{"formula": "ordered In₀.₅Al₀.₅P", "sg": "Ima2, orthorhombic", "xc": "PBEsol", "volume [Å³/atom]": 22.8}